Calculated properties

r²SCAN run on ScNbO4 (space group C2/m) finished: formation enthalpy = -3.3 eV per atom
GGA-PBEsol run on Li2SiO3 (space group C2221) finished: formation enthalpy = -2.6 eV per atom; vs measured: Li2SiO3 (Cmc21): formation enthalpy = -1648.1 kJ/mol, or -2.8469 eV/atom (298 K)
GGA-PBE run on YRu2B2 (space group Fddd, orthorhombic) finished: formation enthalpy = -0.5 eV per atom
r²SCAN run on Ca2Ge (space group Fm-3m, cubic) finished: formation enthalpy = -0.7 eV per atom
r²SCAN run on PrFeSi (space group P4/nmm) finished: formation enthalpy = -0.5 eV per atom
GGA-PBE run on BaLa4Y5 (space group P63/mmc, hexagonal), nonmagnetic calculation finished: formation enthalpy = 0.0 eV per atom
r2SCAN+rVV10 run on La2GeI2 (space group P3m1) finished: formation enthalpy = -1.5 eV per atom
r2SCAN+rVV10 run on TaS2I2 (space group P-1) finished: formation enthalpy = -0.7 eV per atom
r²SCAN run on Ba3PbTb8Pd4O20 (space group I4, tetragonal), nonmagnetic calculation finished: formation enthalpy = -2.9 eV per atom
GGA-PBE run on ScIrAs (space group Pnma, orthorhombic) finished: formation enthalpy = -1.0 eV per atom
r²SCAN run on Th2FeNiI (space group P-6m2, hexagonal) finished: formation enthalpy = -0.5 eV per atom
r²SCAN run on KHo2Al7C7 (space group P-6m2) finished: formation enthalpy = -0.3 eV per atom
GGA-PBE run on La5Tl3 (space group P63/mcm) finished: formation enthalpy = -0.3 eV per atom
r2SCAN+rVV10 run on La3AsS3 (space group P2221, orthorhombic) finished: formation enthalpy = -2.3 eV per atom
r²SCAN run on ThIr3B2 (space group P6/mmm, hexagonal) finished: formation enthalpy = -0.7 eV per atom
r2SCAN+rVV10 run on ThPO (space group C2/m, monoclinic) finished: formation enthalpy = -2.5 eV per atom
r²SCAN run on WIr2 (space group C2/c) finished: formation enthalpy = -0.2 eV per atom
r²SCAN run on CsNbF6 (space group R-3) finished: formation enthalpy = -3.4 eV per atom
GGA-PBE run on Ba2Bi (space group I4/mmm) finished: formation enthalpy = -0.8 eV per atom
r²SCAN run on NiSbAs (space group Pbca, orthorhombic) finished: formation enthalpy = -0.2 eV per atom
r²SCAN run on BaUO4 (space group R-3m, rhombohedral) finished: formation enthalpy = -3.4 eV per atom; vs measured: BaUO4 (Pbcm): formation enthalpy = -1993.8 kJ/mol (298.15 K, solution calorimetry)
r2SCAN+rVV10 run on PIBr4 (space group R-3m) finished: formation enthalpy = -0.2 eV per atom
r²SCAN run on L10 PdCd finished: formation enthalpy = -0.5 eV per atom
r²SCAN run on CoTiS2 (space group P-3m1, trigonal) finished: formation enthalpy = -1.0 eV per atom